Computed values

Within r²SCAN, Pd incorporated on the Al sublattice (PdAl) in ScAl7N8 (Cm, no. 8) (alloy with ordered site occupancy, 2a crystallographic site with 4 adjacent nitrogen atoms, 1.91 Å away on average) (remark: this charge state isn't settled) is found to have a nearest-neighbour Pd–N distance, charge state +1 of 2.02 Å, a displacement of Pd from the lattice site in charge state +1 of 0.35 Å, a nearest-neighbour Pd–N distance, charge state 0 of 2.11 Å and a displacement of Pd from the lattice site in charge state 0 of 0.32 Å.
Within DD-RSH-CAM, Pd incorporated on the Y sublattice (PdY) in YAl3N4 (Cm, no. 8) (atomically ordered alloy) is found to have a nearest-neighbour Pd–N distance, charge state +3 of 1.81 Å, a displacement of Pd from the lattice site in charge state +3 of 0.68 Å, a nearest-neighbour Pd–N distance, charge state +1 of 1.92 Å, a displacement of Pd from the lattice site in charge state +1 of 0.02 Å, a nearest-neighbour Pd–N distance, charge state 0 of 2.05 Å and a displacement of Pd from the lattice site in charge state 0 of 0.06 Å.